DFT results

At the rev-vdW-DF2//r2SCAN+rVV10 level, the reaction O-H* + MoCl5 → O-MoCl4* + HCl at a full inhibitor layer of trimethoxy(propyl)silane (bound by Si(nPr)(OMe)3 + H* → SiC5H13O2* + CH4O; 2.8 per nm²) on amorphous SiO2 with 4.1 OH per nm² (1.45 nm² cell) (remark: not checked against measurements; a higher saddle may lie on the way; one patch of a glass that a learned potential made; the slab has a lower form) shows a transition-state energy (relative to the separated reactants) of 2.70 eV, an activation barrier (from the adsorbed state) of 3.17 eV and a shift of the transition-state energy by the inhibitor (inhibited less uninhibited surface, each at its best site) of 3.01 eV.
At the optB88-vdW//r2SCAN+rVV10 level, the reaction [C7H7N]H* + HfCl4 → [C7H7N]HfCl3* + HCl at a full inhibitor layer of p-toluidine (bound by toluidine → C7H8N* + ½ H2; 2.0 per nm²) on clean W(110) surface (1.48 nm² cell) (remark: not checked against measurements) shows a transition-state energy (relative to the separated reactants) of 0.43 eV, an activation barrier (from the adsorbed state) of 1.74 eV, a reaction energy (from the separated reactants to the adsorbed products) of 0.30 eV and a reaction energy (from the separated reactants to the separated products) of 0.65 eV.
At the rev-vdW-DF2//r2SCAN+rVV10 level, the reaction HfCp(NMe2)3 → C11H22HfN3* + H* (by C-H scission; HfCp(NMe2)3 = (cyclopentadienyl)tris(dimethylamido)hafnium) at a full inhibitor layer of butanoic acid (bound by nPrCOOH → C4H7O2* + ½ H2; 6.3 per nm²) on clean Ru(0001) surface (1.57 nm² cell) (remark: not checked against measurements; a surface atom is drawn up, over an unknown barrier; from a constrained structure, not a true saddle) shows a transition-state energy (relative to the separated reactants) of 7.71 eV, an activation barrier (from the adsorbed state) of 8.25 eV and a shift of the transition-state energy by the inhibitor (inhibited less uninhibited surface, each at its best site) of 10.04 eV.
At the r2SCAN+rVV10 level, the reaction WF6 → WF5* + F* at a full inhibitor layer of acetic acid (bound by AcOH + NH2* → C2H3O2* + NH3; 4.3 per nm²) on amorphous Si3N4 with 4.3 NH2 and 4.3 NH per nm² (1.16 nm² cell) (remark: not checked against measurements; its edge-sharing tetrahedra may be unusually reactive; one patch of a glass that a learned potential made; the slab has a lower form) shows a transition-state energy (relative to the separated reactants) of -0.21 eV, an activation barrier (from the adsorbed state) of 0.29 eV, a shift of the transition-state energy by the inhibitor (inhibited less uninhibited surface, each at its best site) of 0.33 eV and a reaction energy (from the separated reactants to the adsorbed products) of -0.97 eV.